First-principles data

Calculations on a neutral Pt vacancy defect (10-fold site) in Pt2MoSi3 (space group Pmc21, orthorhombic) (vs. pure elements, 24 atoms/cell) with DFT-PBEsol yield an E_form of 2.5 eV.
Calculations on a neutral Se self-interstitial in Al2Ca2Se5 (space group P-3m1, trigonal) (vs. pure elements, 36 atoms/cell) with GAM (remark: doubtful: it includes the strain energy of another functional's geometry) yield an E_form of 1.9 eV.